Formula, Space group, Method, Remark, Enthalpy of formation [eV atom⁻¹]
CuIn4, No. 125, MACE-MPA-0 (machine-learned potential), -, 0.01
chalcopyrite AgAlTe2, -, r2SCAN+D4, doubtful: it includes the strain energy of another functional's geometry, -0.41
BaCaCdPAs, Cmc21, vdW-DF, doubtful: it includes the strain energy of another functional's geometry, -1.09
CaOF, No. 12, optB86b-vdW, doubtful: it includes the strain energy of another functional's geometry, -3.18
LiLaSn2, No. 63, DFT-PBEsol, -, -0.69
Au6Ag5Cu, Immm, PET-OMAD-S (machine-learned potential), -, -0.04
As2Sb2Te2Se, No. 11, DFT-HSE06, doubtful: it includes the strain energy of another functional's geometry, 0.00
Y6Zn3SiGe2, No. 12, DFT-PBEsol, -, -0.57
Sn2MgO3, No. 31, DFT-PBEsol, -, -1.61
Pt8Ag, P-31m, DFT-r2SCAN, -, 0.01
V2Pd3, No. 63, MS-B86bl, doubtful: it includes the strain energy of another functional's geometry, -0.24
MnS6F2, No. 12, r2SCAN+rVV10, not the ground state, -0.86